Calculated properties

| Compound | System | Theory | Remark | (−1/0) defect level below the bottom of the conduction band [eV] | (−2/−1) defect level below the bottom of the conduction band [eV] | (−1/0) defect level above the top of the valence band [eV] | (−2/−1) defect level above the top of the valence band [eV] |
|---|---|---|---|---|---|---|---|
| low-density amorphous InGaZnO4 (mass density 4.75 g/cm³) containing an O_i defect | at a site where it rests at charge 0 as a peroxide ion, with O bonded to Zn at 1.95 Å, In at 2.15 Å, and O bonded to Zn at 2.12 Å, In at 2.29 Å, In at 2.31 Å | HSE06 | a learned potential made the glass; not checked against measurements, and a related check on crystals missed; a single hole may be bound too weakly; one site in one model | 0.90 | 1.22 | 1.79 | 1.47 |